Simulation summary

vdW-DF predicts that PtSnS4 (C2/m) has a ΔHf of -0.48 eV per atom. r²SCAN+D3(BJ)-ATM gives In8TeSeS6 (Cm) (remark: doubtful: it includes the strain energy of another functional's geometry) a ΔHf of -0.67 eV per atom. PBE+D3(BJ) gives WMoTa2Se8 (Imm2) a ΔHf of -0.70 eV per atom. PET-OMAD-S (machine-learned potential) predicts that B4P3N (P-43m) has a ΔHf of -0.35 eV per atom. TPSS gives TaAsO5 (C2/c) (remark: doubtful: it includes the strain energy of another functional's geometry) a ΔHf of -1.99 eV per atom. GGA-PBEsol predicts that TiSnSe4 (C2/m) (remark: doubtful: it includes the strain energy of another functional's geometry) has a ΔHf of -0.68 eV per atom. r²SCAN predicts that Sn3Ge3Si2 (Fmm2) has a ΔHf of 0.08 eV per atom. r²SCAN gives a sheet of MoSeTe (Cm) (1 layer) (remark: doubtful: it includes the strain energy of another functional's geometry) a ΔHf of -0.50 eV per atom. In experiments on GeO2 (quartz type, P3121), the formation enthalpy is -131.7 kcal/mol, or -1.904 eV/atom. revPBE gives alpha-PbO2-type germania (remark: doubtful: it includes the strain energy of another functional's geometry) a ΔHf of -1.38 eV per atom. r²SCAN predicts that Nb2Ta2AsP3 (Cm) has a ΔHf of -0.97 eV per atom. GGA-PBE gives MoTiC2 (R-3m) a ΔHf of -0.50 eV per atom. LAK gives Ge2SnSiO8 (P1) (remark: doubtful: it includes the strain energy of another functional's geometry) a ΔHf of -2.04 eV per atom. GGA-PBEsol gives RbCsCl2 (P-3m1) a ΔHf of -1.98 eV per atom. GGA-PBEsol predicts that KCsBr2 (P-3m1) has a ΔHf of -1.86 eV per atom. vdW-DF predicts that InNaSe2 (R-3m) (remark: doubtful: it includes the strain energy of another functional's geometry) has a ΔHf of -0.85 eV per atom. GGA-PBE gives Li2CuMo2O8 (P-1) a ΔHf of -1.83 eV per atom.